Task: estimate the DFT-r2SCAN result for Pd2Ir2GeSi (P-6m2).
Answer: electronic density of states near the Fermi level (within about 0.2 eV) 0.483 states/eV per atom

Task: estimate the DFT-PBE result for ordered Ge1.5Si1.5N4 (#6) ((001) biaxial strain, ε = -1%) (remark: doubtful).
Answer: hole effective mass (harmonic mean over directions) 1.340 mₑ

Task: estimate the DFT-PBEsol result for TlAuNP (#160) (at 3 GPa).
Answer: volume 18.6 Å^3/atom

Q: What does DFT-PBE give for Li3FeN2 (#72)?
A: The net magnetic moment μ is 0.16 μB/atom.

Q: What does DFT-PBE give for Ta2WPtSi4 (#6)?
A: The mass density is 11.67 g/cm3, the avg. NN distance r_NN is 2.503 angstrom, the unit-cell parameter a is 4.746 angstrom, the b is 4.182 angstrom, the cell parameter along the c axis is 6.196 angstrom and the conventional unit cell angle β is 99.19 °.

Q: What does DFT-PBEsol give for Zr4In2BO (P-3m1) (at 8 GPa)?
A: The N(E_F) is 0.467 states/eV per atom.

Q: What does PBE+U give for sidorenkite (Na3MnCPO7) (under uniaxial strain of +2% in the [001] direction)?
A: The max. atomic spin moment m_s is 4.641 μB.

Q: What does PBE0@PBE give for SnSiO4 (Cmmm)?
A: The theoretical smallest direct gap is 4.782 eV.